Simulation summary

crystal  symmetry  method  thermal expansion at 300 K (a) [ppm/K]  thermal expansion at 300 K (b) [ppm/K]  thermal expansion at 300 K (c) [ppm/K]  experimental value
hexagonal AlCoLa3S7  P6_3  DFT (r2SCAN)  11.8  11.8  5.4  -
MnP-type NiSi  Pnma  DFT (r2SCAN)  18.6  -7.5  17.8  NiSi (Pnma): linear thermal expansion coefficient 12 10⁻⁶/K (approximate average for polycrystalline thin film)
trigonal Mg2Ag3SbO6  P3_112  DFT (r2SCAN)  11.8  11.8  2.3  -
hexagonal WSeS  P-6m2  r²SCAN+rVV10  6.0  6.0  9.5  -